Computed values

## TaNbP₂ (Pc)
DFT (PBEsol) results
ΔH_mix relative to NbP (I41md) and TaP (I41md): -1.568 meV atom⁻¹